DFT results

According to HSE, Nb3V2W3 (Immm) has an average DOS within approximately ±0.2 eV of the Fermi level of 0.656 states/eV per atom.